DFT results

Au₄GeSb₃ (space group Pm-3m, No. 221), neutral antimony on the germanium site (SbGe), vs. pure elements, 32 atoms/cell by HSE06 (remark: doubtful: it includes the strain energy of another functional's geometry) => defect formation energy -0.51 eV
PbTa₂K₃O₉ (space group P-3m1, No. 164), neutral interstitial tantalum (Taᵢ), vs. pure elements, 30 atoms/cell by LDA (remark: doubtful: it includes the strain energy of another functional's geometry) => defect formation energy -6.11 eV
UPS (space group P4/nmm, No. 129), neutral oxygen interstitial (Oᵢ), vs. pure elements, 24 atoms/cell by MACE-MPA-0 (machine-learned potential) => defect formation energy -1.93 eV
ZrHf₂SiC₄ (space group P3m1, No. 156), neutral hafnium on the zirconium site (HfZr), vs. pure elements, 32 atoms/cell by WC (remark: doubtful: it includes the strain energy of another functional's geometry) => defect formation energy -0.06 eV
Ga₄NP₂As (space group P-4m2, No. 115), neutral arsenic vacancy defect (VAs), vs. pure elements, 32 atoms/cell by PBEsol+D3 (remark: doubtful: it includes the strain energy of another functional's geometry) => defect formation energy 2.57 eV
CsAgPbF6 (space group P312), neutral Li interstitial, 27-atom cell, from the pure elements by SOGGA (remark: doubtful: it includes the strain energy of another functional's geometry) => defect formation energy -2.82 eV
FeHfB₄ (space group Cmmm, No. 65), neutral carbon interstitial (Cᵢ), vs. pure elements, 24 atoms/cell by HSE06 (remark: doubtful: it includes the strain energy of another functional's geometry) => defect formation energy 5.37 eV
Al₂InBAs₄ (space group R3m, No. 160), neutral boron on the arsenic site (BAs) (next to 3 Al and 1 In), vs. pure elements, 32 atoms/cell by r2SCAN (remark: doubtful) => defect formation energy 2.72 eV